Computed values

| Crystal | Symmetry | Method | Lowest optical vibration [cm⁻¹] | Highest vibration at Γ, with the longitudinal shift [cm⁻¹] | Frequency of Na in step with its own copies [cm⁻¹] |
|---|---|---|---|---|---|
| NaGaSeS | No. 46 | r2SCAN+rVV10 | 44 | 377 | 123 |